First-principles data

B3Se2S3I (P21/m)
functional: r2SCAN+rVV10
density ρ: 2.99 g/cm3
energy relative to the most stable decomposition products: 36 meV/atom
cohesive energy (E_coh): 4.18 eV/atom

NiMn(OH)6 (P1)
functional: r2SCAN+U+rVV10
density ρ: 3.31 g/cm3
energy relative to the most stable decomposition products: 23 meV/atom